DFT results

Sr₂SiSe₄ [Pnma, #62] by r²SCAN+rVV10 -> energy of formation -1.58 eV/atom
SrNi₄Sn₂ [I4/mcm, #140] by r2SCAN -> wavelength (dip in reflectance) 470 nm, reflectance (dip in reflectance) 37 %
BaCa₂Zn [I4/mmm, #139] by r2SCAN -> reflectance (450 nm) 49 %, reflectance (550 nm) 64 %, reflectance (633 nm) 71 %, reflectance (650 nm) 72 %
V₄P₂N [Pbam, #55] by r2SCAN -> absorption of a small sphere in water (400 to 700 nm) 15 μm²/μm³, absorption of a small sphere in water (700 to 1350 nm) 4.1 μm²/μm³